{"compound": "uncovered (111) face of rhodium", "system": "surface Rh atom (bonded to 9 Rh, and to Mg of the adsorbate; level with the adsorbate-free surface's top heavy atom; one of 2 alike) beside intact adsorbed MgCp2, adsorption density 1.01 nm⁻²", "method": "RPBE ΔSCF on r²SCAN+rVV10 geometries", "remark": "its lab check passed, but had no case like this; partly dissociated, with a bond stretched by over 18%; at best metastable, as a reacted form is lower", "Rh 3d5/2 binding energy (referenced to the Fermi level, calibrated to one measured line) [eV]": 306.72, "ΔEB(Rh 3d5/2) relative to the substrate line [eV]": -0.50}